First-principles data

Calculations on Ni2Ru2GeSi3 (No. 6) with revPBE yield a computed band gap Eg of 0.0 eV. Calculations on VTiSiGe (No. 59) ((1,1) superlattice) with DFT-r2SCAN yield a mean density of states in a window of roughly ±0.4 eV centred on EF of 0.558 states/eV per atom. Calculations on Ni2LaGe2 (No. 139) with DFT (LDA) yield a mean density of states in a window of roughly ±0.4 eV centred on EF of 0.766 states/eV per atom. Calculations on Mo3Nb (No. 166) with WC yield a mean density of states in a window of roughly ±0.4 eV centred on EF of 0.544 states/eV per atom.